Calculated properties

ordered Si₀.₅Ge₀.₅ in No. 164 was studied in LDA, where its energy relative to the zinc blende structure equals 5.06 meV/atom.